crystal	symmetry	method	remark	E_f [eV atom⁻¹]
H2InCl5	P1	MACE-MPA-0+D3(BJ) (machine-learned potential)	-	-0.96
InGa2Al3As6	P3m1	PET-OMat-S (machine-learned potential)	-	-0.37
MgMoRh2	P4/mmm	TM	-	-0.29
Mg3HgZn2Te6	P3m1	DFT-LDA	-	-0.55
HfZr2TiN2	Pm	r2SCAN+SOC	-	-1.37
Cu2PbGeCl6	R-3	WC	doubtful: it includes the strain energy of another functional's geometry	-0.73
BaSrSn4As4	P2/m	r2SCAN+rVV10	-	-0.66
MoAl3	P63/mmc	PET-OMat-S (machine-learned potential)	-	-0.16
ordered Sr0.5Ca1.5Zn	P4/mmm	WC	doubtful: it includes the strain energy of another functional's geometry	-0.13
Pb2Sn3HgTe6	Cm	SevenNet-l3i5 (machine-learned potential)	-	-0.29
Zr2CuGe	P4/mmm	MACE-MPA-0 (machine-learned potential)	-	-0.41
Na2ZnGeS3Te	Cm	r2SCAN+SOC	-	-0.82
Hg4ZnSe4Te	Imm2	optPBE-vdW	-	-0.19
W2Ti4C5Si	P3m1	GGA-PBEsol	-	-0.27
Cd3Sc3As3SeS2	Cm	GGA-PBEsol	-	-0.75
WS	P-6m2	r2SCAN-L	-	0.17